Calculated properties

1. (110) face of silicon capped with hydrogen atoms, reaction GeH2(g) + H* → GeH3* (insertion in a surface bond) at a surface Si atom, 1.25 nm² surface cell: transition-state theory on HSE06-D3(BJ)//r2SCAN+rVV10 (remark: not checked against measurements) log10 of the rate constant of crossing the barrier in s⁻¹ (from the adsorbed state, 400 °C) 11.4, log10 of the rate constant of crossing the barrier in s⁻¹ (from the adsorbed state, 600 °C) 11.7, log10 of the rate constant of crossing the barrier in s⁻¹ (from the adsorbed state, 800 °C) 11.9, log10 of the rate constant of crossing the barrier in s⁻¹ (from the adsorbed state, 1000 °C) 12.1
2. α-cristobalite SiO2(101) with 4.9 Si-H per nm², etch step (*O)3SiH + HF(g) + HF(g) → (*O)3SiF + HF(g) + H2(g) (HF replacing H, with a second HF as the proton's relay), 1.63 nm² cell: transition-state theory on r2SCAN+rVV10 (remark: this method missed its lab check on barriers) log10 of the rate constant of crossing the barrier in s⁻¹ (from the adsorbed state, 25 °C) -10.2, log10 of the rate constant of crossing the barrier in s⁻¹ (from the adsorbed state, 250 °C) -0.9, log10 of the rate constant of crossing the barrier in s⁻¹ (from the adsorbed state, 600 °C) 4.0
3. otherwise H-terminated Si(001)-(2×1), reaction SiH2Cl* → SiH* + HCl(g) (elimination from an adsorbed fragment; the group's Cl leaves with one of its own H atoms) at the two atoms of one dimer (Ge-SiH2Cl and Ge-H), 2.36 nm² surface cell: transition-state theory on RPBE//r2SCAN+rVV10 (remark: not checked against measurements) log10 of the rate constant of crossing the barrier in s⁻¹ (from the start of the path, 400 °C) -5.6, log10 of the rate constant of crossing the barrier in s⁻¹ (from the start of the path, 600 °C) -1.1, log10 of the rate constant of crossing the barrier in s⁻¹ (from the start of the path, 800 °C) 1.7, log10 of the rate constant of crossing the barrier in s⁻¹ (from the start of the path, 1000 °C) 3.6